{"compound": "tetragonal intermetallic La₂Ir₄Ga₃Sn", "space_group": "No. 115", "method": "r²SCAN", "tin 5p density of states at the Fermi energy per eV per tin atom": 0.58}
{"compound": "tetragonal calcium magnesium palladium antimonide (Ca₂MgPd₄Sb₃)", "space_group": "No. 115", "method": "r²SCAN", "cell volume per atom [A^3/atom]": 21.8}
{"compound": "cubic intermetallic Sr₂Ca₆IrAg", "space_group": "No. 225", "system": "193Ir Mössbauer spectrum", "method": "r²SCAN", "isomeric shift of iridium referred to Ir metal [mm/s]": 2.80, "Mössbauer quadrupole splitting of iridium [mm/s]": 0.00}
{"compound": "monoclinic intermetallic Co₂Ni₈Pd", "space_group": "No. 12", "method": "r²SCAN", "spontaneous magnetization [T]": 0.95, "spin polarization ratio at the Fermi level [%]": -73}
{"compound": "La6GeSb2S3", "space_group": "C2/m", "method": "r2SCAN+rVV10", "cell volume per atom [A^3/atom]": 29.4}
{"compound": "Rb3Cu2Br7", "space_group": "Ccce", "method": "r2SCAN+U+rVV10", "convex hull distance ΔE_hull [meV/atom]": 0.0, "density [g/cm^3]": 4.28}
{"compound": "tetragonal Ba₂CdSi₂O₇", "space_group": "No. 113", "method": "r²SCAN", "calculated band gap [eV]": 3.94}
{"compound": "orthorhombic intermetallic Nb₃V₃Rh₂", "space_group": "No. 25", "method": "r²SCAN", "average Bader volume of Nb [Å3]": 14.9, "average Bader volume of V [Å3]": 11.9, "average Bader volume of Rh [Å3]": 21.1}
{"compound": "cubic chromium manganese iron antimonide (CrMnFeSb)", "space_group": "No. 216", "method": "r²SCAN", "intraband plasma frequency [eV]": 1.89, "RMS Fermi velocity [×10⁵ m/s]": 2.60, "electrical resistivity times electron MFP [×10⁻¹⁶ Ω m²]": 40.5, "charge-current spin polarization Pj [%]": 100}
{"compound": "monoclinic barium uranium oxide (Ba₄U₃O₁₀)", "space_group": "No. 5", "method": "HSE06", "largest sphere-integrated U moment magnitude [μB]": 1.64}
{"compound": "hexagonal lanthanum palladium indium germanide (La₇Pd₅In₆Ge₃)", "space_group": "No. 174", "method": "r²SCAN", "average La Bader charge [e]": 1.46, "average Pd Bader charge [e]": -1.08, "average In Bader charge [e]": -0.29, "average Ge Bader charge [e]": -1.01}
{"compound": "rhombohedral intermetallic LaNi₂Zn", "space_group": "No. 166", "method": "r²SCAN", "lanthanum 5d density of states at the Fermi energy per eV per lanthanum atom": 0.58, "lanthanum 4f density of states at the Fermi energy per eV per lanthanum atom": 0.058, "nickel 3d density of states at the Fermi energy per eV per nickel atom": 0.45, "zinc 3d density of states at the Fermi energy per eV per zinc atom": 0.020}
{"compound": "LiBiHgF6", "space_group": "P-31c", "method": "r²SCAN", "convex hull distance ΔE_hull [meV/atom]": 64, "E_coh per atom [eV/atom]": 3.41, "density [g/cm^3]": 6.74, "heat of formation with spin-orbit effects included [eV/atom]": -2.267}
{"compound": "C6H4Br2O2S", "space_group": "Cc", "method": "r2SCAN+rVV10", "electron effective mass along a direction 5° from [001] [mₑ]": 0.91, "electron mass parallel to the b-axis [mₑ]": 1.9, "electron effective mass m* along a direction tilted 5° from the reciprocal axis a* [mₑ]": 4.3}
{"compound": "RbLiSnS2", "space_group": "C2/m", "method": "r2SCAN+rVV10 shifted to the HSE06 gap", "static refractive index n(0)": 2.25, "optical permittivity ε_opt": 5.05, "refractive index n (λ = 589 nm)": 2.43, "zero-frequency electronic birefringence Δn(0)": 0.265, "birefringence at 589 nm": 0.366, "E_onset (direct absorption, α = 1/μm) [eV]": 2.60}
{"compound": "orthorhombic intermetallic SrIn₂SnBi₂", "space_group": "No. 26", "method": "r2SCAN+rVV10", "In 5s orbital occupancy per atom": 1.6, "occupied In 5s band center relative to the Fermi level [eV]": -4.59, "In 5p orbital occupancy per atom": 1.6, "Sn 5s orbital occupancy per atom": 1.7, "occupied Sn 5s band center relative to the Fermi level [eV]": -6.90, "Sn 5p orbital occupancy per atom": 2.5}